Calculated properties

K$_{4}$PdPtS$_{4}$ in Cm, No. 8 by DFT-r2SCAN -> density ρ 3.910 g/cm3, average nearest-neighbor distance ⟨d$_{NN}$⟩ 2.701 Å, length of lattice vector a 11.57 Å, unit cell dimension b 3.625 Å, unit-cell edge length c 11.87 Å, conventional unit-cell parameter β 90.25 degrees
Cd3HgSe4 in R3m by r2SCAN+rVV10 -> V/N 28.5 Å³/atom
Zn5Se2S2Te in Imm2 by DFT (LDA) -> hole eff. mass (directional harmonic avg.) 0.285 m0
SbScO3 in R3m by DFT-HSE06 -> V/N 14.8 Å³/atom